{"compound": "cubic perovskite BiBaO3", "system": "P = 6 GPa", "method": "DFT-PBEsol", "remark": "doubtful: the cells may differ in a second way, such as a distortion that only some of them made, so their differences needn't come from the stated change", "mean distance to the nearest neighbour [Å]": 2.323, "shortest distance from Bi to its first shell of neighbours [Å]": 2.142, "longest distance from Bi to its first shell of neighbours [Å]": 2.155}